First-principles data

Formula; Symmetry; Case; Functional; Remark; Calculated smallest direct gap [eV]
NaZrPO5; C2/c; +3.6% biaxial strain in the (001) plane, other dimensions held; r2SCAN; -; 4.598
HfMo2Se2Te4; P3m1; on the lattice of TiMo2Se2Te4; MS1; doubtful: the gap is so narrow that the bands may be crossed or inverted; 0.296